| Compound | Symmetry | experiment | Theory | Result |
|---|---|---|---|---|
| MgMn2Ni2Ge2 | P-4m2 | - | DFT (r2SCAN) | density ρ 6.59 g/cc; energy relative to competing phases 102 meV/atom; cohesive energy 3.83 eV atom⁻¹; DOS at EF 0.24 per eV per atom |
| Co₂KO₄ | I-4, tetragonal | - | r²SCAN+U | cell volume per atom 17.0 A^3/atom |
| Li3SbS4 | P-42m | - | DFT (r2SCAN) | magnetic moment per atom 0.00 Bohr magnetons per atom |
| VCu₂CsSe₄ | Ama2, orthorhombic | - | DFT (PBE) | enthalpy of formation -0.74 eV atom⁻¹ |
| CdYCsSe₃ | Cmcm, orthorhombic | density 5.114 g/cm³ (orthorhombic, 153 K, calculated from X-ray cell) | DFT (PBE) | density ρ 4.81 g/cc; energy relative to competing phases -6 meV/atom; cohesive energy 3.64 eV atom⁻¹ |
| AgBr₂ | C2/m, monoclinic | - | HSEsol | maximum magnetic moment on an individual atom 0.33 μB; Js 0.13 T |
| Zn₅Ca₃Ge | Ima2, orthorhombic | - | DFT (r2SCAN) | magnetic moment per atom 0.00 Bohr magnetons per atom |
| FeLiO₂ | C2/m, monoclinic | FeLiO2 (cubic, Fm-3m): formation enthalpy -769 kJ/mol (298 K) | r²SCAN+U | enthalpy of formation -1.94 eV atom⁻¹ |